Calculated properties

In7AlP2Sb6 [No. 6]; HSE06 hybrid DFT; calculated occupied-unoccupied gap: 0.048 eV
MnPdO4 [No. 2], Cr atom occupying a Mn lattice site, site fraction 1/6; DFT (PBEsol); calculated occupied-unoccupied gap: 0.000 eV
Zr2PdS4 [No. 141], B atom occupying a S lattice site, site fraction 1/16; r2SCANh; calculated occupied-unoccupied gap: 0.000 eV; maximum local spin moment: 0.138 μ_B
Sn2Ge4SeTe5 [No. 1], neutral Te monovacancy (site 5 of 5), 24-atom host supercell; DFT-LDA; calculated occupied-unoccupied gap: 0.000 eV
Al6PAs3Sb2 [Pm], neutral As vacancy (site 2 of 3), 24-atom cell; HSE06 hybrid DFT (remark: doubtful: a missing or small moment may come from starting with too little spin, or none); calculated occupied-unoccupied gap: 0.000 eV; total spin moment ms of the cell: 0.000 μ_B; maximum local spin moment: 0.000 μ_B
Ti3Al [P63/mmc], Re substituting for Al, 1 in 6; r2SCAN meta-GGA; calculated occupied-unoccupied gap: 0.000 eV
In3GaAl4P8 [No. 156], Si atom occupying a Ga lattice site, site fraction 1/4; DFT (PBEsol); calculated occupied-unoccupied gap: 0.000 eV
In3NPAs [No. 8]; DFT-LDA; calculated occupied-unoccupied gap: 0.000 eV